Calculated properties

According to r²SCAN, Ni guest atoms at the symmetric (10$\bar{1}$1)[1$\bar{2}$10] tilt boundary of hcp Ru (sitting substitutionally on Ru positions, solute excess counted as 1.52 solute atoms per nm²) has a minimum Ni–Ru separation of 2.51 Å, a Bader-analysis charge state of the nickel solute (negative = electrons gained) of -0.02 e and a segregation-induced normal expansion of the grain boundary, relative to the undecorated boundary of -0.03 Å.